First-principles data

When Hf0.5Zr0.5O2 in the tetragonal P42/nmc structure with Sc replacing 6.25% of the cations, charge-balanced by vacancies on 1.56% of the O sites (unstressed, disorder represented by a single Hf15Zr15Sc2O63 quasirandom cell) is calculated with DFT-LDA (remark: not checked against measurements), the shortest cell edge in the pseudocubic setting is 5.015 Å, the intermediate pseudocubic lattice parameter is 5.015 Å and the longest edge of the pseudocubic cell is 5.085 Å.
When a free pair of neutral xenon and tungsten atoms (lowest state found, head-on (180° c.m. scattering), c.m. energies) is calculated with scalar-relativistic r²SCAN (remark: not checked against measurements), the apsis of the collision at 300 eV is 1.016 Å, the apsis of the collision at 1000 eV is 0.756 Å and the apsis of the collision at 3000 eV is 0.556 Å.
We ran r²SCAN on a C atom occupying an O lattice site (CO) in α-Al2O3 (defect charge of -2) and found that its minimum principal value of the onsite force-constant tensor Φ_ii of the carbon atom is 16.9 eV/Å², its intermediate principal on-site spring constant k_mid of carbon is 36.5 eV/Å² and its on-site IFC of C (stiffest axis) is 45.9 eV/Å².
When a substitutional chlorine impurity (Cl_O) in an amorphous oxide of In and Ga in the atomic ratio 3:1 (at an O site with original bond lengths of 1.81 and 1.99 Å (Ga–O) and 2.10 Å (In–O), E_F at the CBM, relative to ½Cl2 and ½O2) is calculated with HSE06 (relaxed in HSE06) (remark: a learned potential made the glass; not checked against measurements; one site in one model; the ion has left its site, so it's more like an interstitial near a neutral vacancy), the energy of formation for charge state -1 is 3.16 eV.
When Zn0.67Mg0.33O in the flat-layer P6_3/mmc-type hexagonal structure (planarity imposed), cation sites 8.33% occupied by Y and 4.17% vacant for charge neutrality (unstressed, disorder represented by a single Zn26Mg16Y4O48 quasirandom cell) is calculated with GGA-PBEsol (remark: not checked against measurements), the unit-cell parameter a is 3.492 Å and the unit-cell parameter c is 4.359 Å.
When Li on Zn's site at the I1 stacking fault on (0001) in ZnO (space group P63mc) (charge -1) is calculated with PBEsol on r²SCAN geometries (remark: not checked against measurements), the dopant segregation energy at the site closest to the fault plane, taken from the side of the polar fault with the lower dopant energy, negative values meaning segregation is favored is 0.065 eV and the minimum segregation energy over sites near the planar fault, for the side of the polar fault on which the defect has the lower energy, negative if bound to the fault is 0.004 eV.
We ran HSE06 ΔSCF on r²SCAN geometries on amorphous In-Ga-Zn-O (In:Ga:Zn = 4:2:3) (pristine structure from quench run 5) (remark: such values missed their lab check; a learned potential made the glass) and found that its change in mean BE(O 1s) − mean BE(In 3d) vs. crystalline In2O3 is 0.09 eV, its Δ[E_B(O 1s) − E_B(Ga 2p)] (mean binding energies, relative to crystalline β-Ga2O3) is -0.30 eV and its change in mean BE(O 1s) − mean BE(Zn 2p) vs. crystalline ZnO is -0.37 eV.
When an O atom (bonded to 3 Ga at 1.85 to 1.91 Å) in amorphous InGaZnO4 (a-InGaZnO4) (pristine structure from quench run 1) is calculated with HSE06 on r²SCAN geometries (remark: such values missed their lab check; a learned potential made the glass), the ¹⁷O NMR quadrupolar coupling parameter C_Q is 5.57 MHz.
We ran r²SCAN+rVV10 on a free-standing (101) slab of tetragonal (P42/nmc) HfO2 with 6 cation layers (indexed on a 3.6 × 3.6 × 5.2 Å cell, bare, doped with 1 Ta for Hf and 1 N for O per 45 Å² cell, dopants in the second cation layer) (remark: not checked against measurements; includes the doped film's leaving its phase) and found that its solution energy (taking up monoclinic TaON and giving off monoclinic HfO2) is -0.331 eV per Ta and its ΔE_vac(doped) − ΔE_vac(undoped) with ΔE_vac taken as dopant-side face minus far face is -2.60 eV.
When an isolated W adatom on strained Ru(0001) (in-plane ε_xx = ε_yy = −1.5%) is calculated with r²SCAN+rVV10 (remark: this method missed its lab check on metal adatoms), the adsorption energy relative to the free atom (negative = bound) is -6.695 eV.
When Ge (Fd-3m) with Si on 1.85% of the Ge sites (8.1×10²⁰ cm⁻³) (periodic array of neutral dopants, at the undoped r2SCAN lattice, no spin-orbit coupling, conduction band edge taken at L) is calculated with LAK on r²SCAN geometries (remark: not checked against measurements), the ΔE_VBM (doped minus undoped, host cores aligned) is -0.013 eV, the unfolded weight at the valence band edge E_v is 100 %, the projection of the VBM state onto Si is 1.1 %, the shift of the conduction band minimum on doping, referenced to the host atomic cores is 0.004 eV, the retained spectral weight at the conduction band minimum (CBM) is 100 % and the CBM weight on Si is 1.5 %.
When an O atom (bonded to 2 In, 1 Ga and 1 Zn; 3.44 Å from the defect) at an O vacancy (charge 0; the missing O was bonded to 1 In, 1 Ga and 1 Zn; nearest metals Ga at 1.7 Å, In at 1.8 Å, Zn at 2.5 Å, Zn at 3.3 Å and Zn at 3.5 Å) in amorphous In-Ga-Zn-O (In:Ga:Zn = 1:3:6) is calculated with r²SCAN (remark: not checked against measurements; a learned potential made the glass; with the core hole its sign may differ), the initial-state O 1s core-level binding energy shift relative to the O average in the defect-free film is -0.15 eV and the initial-state oxygen 1s core-electron binding energy minus that of the same atom without the defect is -0.21 eV.